[r2SCAN with spin-orbit coupling] Pd3Sc2S6 in Im-3m: VBM spin splitting (r2SCAN) = 0.000 meV, r²SCAN linear spin-splitting constant α_VBM = 0.00 eV Å, r2SCAN Rashba fraction of the VBM spin texture = 0.00 %, r²SCAN spin-splitting energy ΔE at the CBM = 0.000 meV, linear spin-splitting coefficient at the conduction band minimum (r2SCAN) = 0.00 eV Å